{"compound": "α-aluminum(III) oxide", "space_group": "#167", "system": "Hg_{Al} center, net charge -1 e", "method": "DFT-r2SCAN", "remark": "such values missed their lab check, which had only other elements", "Al 2p binding-energy shift from the defect-free crystal in the initial-state approximation (average of 3 atoms 2.9 Å from the defect center) [eV]": -0.43, "initial-state shift in Al 2p core-electron binding energy (ΔCEBE) from its perfect-crystal value, for a single atom 3.0 Å from the defect center [eV]": -0.71, "Al 2p binding-energy shift from the defect-free crystal in the initial-state approximation (average of 2 atoms 3.1 Å from the defect center) [eV]": -0.38}
{"compound": "wurtzite aluminium nitride", "space_group": "#186", "system": "Vac_{Al}–B_{Al}, net charge -3 e", "method": "DFT-r2SCAN", "remark": "such values missed their lab check, which had only other elements", "mean Al 2p BE shift vs. defect-free bulk in the initial-state approximation (3 atoms 4.0 Å from the defect centre, higher-valued of 2 groups at this distance) [eV]": -0.98, "Al 2p binding-energy shift from the defect-free crystal in the initial-state approximation (average of 2 atoms 4.1 Å from the defect center) [eV]": -1.69}